According to HISS, TaCo4Ag in F-43m has an average DOS within approximately ±0.4 eV of the Fermi level of 0.453 states/eV per atom, a spin polarisation near the Fermi level of -34.15 % and a largest local magnetic moment (spin contribution) of 1.972 μB.

At the MS-B86bl level, AuCuO2 in I4_122, no. 98 shows an average DOS within approximately ±0.4 eV of the Fermi level of 0.466 states/eV per atom.

According to DFT (PBEsol), HfN7Zr6 in I4/mmm, no. 139 has an average DOS within approximately ±0.4 eV of the Fermi level of 0.315 states/eV per atom, a VRH shear modulus G of 169.5 GPa, an isotropic Young's modulus in the Voigt–Reuss–Hill (VRH) scheme of 421.0 GPa, an elastic stiffness coefficient c11 of 484.3 GPa, an elastic stiffness coefficient c12 of 223.4 GPa and an elastic stiffness coefficient c13 of 106.4 GPa.

According to optB88-vdW, neutral Cu on the Ti site (8-fold site) in Co4CuTi3 in R-3m, no. 166 (32-atom cell) has an average DOS within approximately ±0.4 eV of the Fermi level of 0.674 states/eV per atom.